Calculated properties

At the r²SCAN level, CaMgCu2P2 in P-3m1 shows a shortest Cu–P bond length of 2.29 Å, a shortest Mg–Cu bond length of 2.78 Å and a shortest Ca–P bond length of 3.00 Å.
At the r²SCAN level, VGa12Al6 in R-3 shows a closest Ga–Ga contact distance of 2.59 Å, a shortest Ga–Al bond length of 2.63 Å and a shortest V–Al bond length of 2.64 Å.
At the r²SCAN level, BaZn2InSn in P4/nmm shows a shortest Zn–Sn bond length of 2.73 Å, a shortest Zn–In bond length of 2.82 Å and a shortest Ba–Sn bond length of 3.56 Å.
At the r²SCAN level, Na2Cu(SO4)2·2H2O in P21/c shows a shortest H–O bond length of 0.99 Å, a shortest S–O bond length of 1.47 Å, a shortest Cu–O bond length of 1.94 Å and a shortest Na–O bond length of 2.38 Å.
According to r²SCAN, Fe3Se8 in R-3 has a closest Se–Se contact distance of 2.36 Å and a shortest Fe–Se bond length of 2.54 Å.
At the r2SCAN+rVV10 level, C15H11CrNO3 in P-1 shows a shortest N–H bond length of 1.01 Å, a shortest H–C bond length of 1.08 Å, a shortest C–O bond length of 1.16 Å, a shortest N–C bond length of 1.35 Å, a closest C–C contact distance of 1.39 Å and a shortest Cr–C bond length of 1.80 Å.
According to r²SCAN, Ra2SrPoO6 in R-3 has a shortest Po–O bond length of 2.05 Å, a shortest Sr–O bond length of 2.42 Å and a shortest Ra–O bond length of 2.89 Å.
According to r²SCAN, CaLa2In2 in P4/mbm has a closest In–In contact distance of 3.01 Å, a shortest La–In bond length of 3.37 Å and a shortest Ca–In bond length of 3.42 Å.
At the r2SCAN+rVV10 level, Pb(H2SO4)(HSO4)2 in P-1 shows a shortest H–O bond length of 1.00 Å, a shortest S–O bond length of 1.43 Å and a shortest Pb–O bond length of 2.49 Å.
At the r²SCAN level, NiAsF in P2/m shows a shortest Ni–F bond length of 2.01 Å and a closest As–As contact distance of 2.41 Å.
According to r2SCAN+U+rVV10, Na2MnI2Br2 in Cmmm has a shortest Mn–Br bond length of 2.75 Å, a shortest Mn–I bond length of 2.92 Å and a shortest Na–Br bond length of 2.95 Å.
According to r²SCAN, V2WO8 in Cm has a shortest V–O bond length of 1.58 Å and a shortest W–O bond length of 1.73 Å.
According to r²SCAN, Ba2Ir7O18 in P-1 has a shortest Ir–O bond length of 1.87 Å and a shortest Ba–O bond length of 2.71 Å.
At the r²SCAN level, Hf3PdZn2 in P4mm shows a shortest Pd–Zn bond length of 2.72 Å, a shortest Hf–Pd bond length of 2.80 Å and a shortest Hf–Zn bond length of 2.86 Å.
According to r²SCAN, CaMnAgP in P4/nmm has a shortest Mn–P bond length of 2.42 Å, a closest Ag–Ag contact distance of 2.74 Å and a shortest Ca–P bond length of 3.03 Å.
According to r2SCAN+rVV10, La2YSe3 in Fddd has a shortest Y–Se bond length of 2.88 Å and a shortest La–Se bond length of 2.99 Å.